First-principles data

r²SCAN run on Ag2BInSe4 [I-4], absolute temperature 300 K finished: phonon frequency at 50% of cumulative κ_lat (grain size 100 nm) = 36 cm-1, phonon frequency at 90% of cumulative κ_lat (grain size 100 nm) = 118 cm-1
r²SCAN run on Ca2Ti7O16 [R-3], at 300 K finished: phonon frequency at 50% of cumulative κ_lat (grain size 100 nm) = 100 cm-1, phonon frequency at 90% of cumulative κ_lat (grain size 100 nm) = 310 cm-1
r2SCAN+U run on Ca3MnO6Zn [R-3c], absolute temperature 600 K finished: phonon frequency at 50% of cumulative κ_lat (grain size 100 nm) = 90 cm-1, phonon frequency at 90% of cumulative κ_lat (grain size 100 nm) = 401 cm-1
r²SCAN run on O4SrU [R-3m], absolute temperature 600 K finished: phonon frequency at 50% of cumulative κ_lat (grain size 100 nm) = 93 cm-1, phonon frequency at 90% of cumulative κ_lat (grain size 100 nm) = 448 cm-1